DFT results

HfZrO4 in Pc, Al on Hf's site next to interstitial H, polar orthorhombic phase, Hf and Zr in alternate (001) planes, charge -1, spin 1/2, about C1 symmetry, nucleus: Zr with 7 O at 2.04 to 2.31 Å, 3.55 Å from the atom with the most spin; DD-PBE0 on HSE06 geometries (remark: not checked against measurements; this charge is never the stable one); quadrupole interaction constant eQV_zz/h for zirconium-91 21.6 MHz
monoclinic ZrO2 in P21/c, Si on Zr's site next to a vacancy of O, charge -1, spin 1/2, on the O site with 3 Zr at a mean 2.09 Å, about C1 symmetry, nucleus: Zr with 6 O at 2.03 to 2.20 Å, 3.45 Å from the atom with the most spin; HSE06 hybrid DFT; quadrupole interaction constant eQV_zz/h for zirconium-91 -67.8 MHz; asymmetry parameter of the electric-field-gradient (EFG) tensor 0.46; Voronoi atomic spin population ρ 0.037 electrons; PAW-sphere s spin population of the atom 0.004 electrons; net p-electron spin within the atom's projector augmented-wave sphere 0.001 electrons; d-orbital spin population in the atom's PAW sphere 0.016 electrons
zircon (ZrSiO4), P_Si-v_O associate, charge 0, spin 1/2, about Cs symmetry, nucleus: Zr with 7 O at 2.12 to 2.28 Å, 3.67 Å from the atom with the most spin; PBEsol on HSE06 geometries (remark: not checked against measurements); quadrupole interaction constant eQV_zz/h for zirconium-91 -44.3 MHz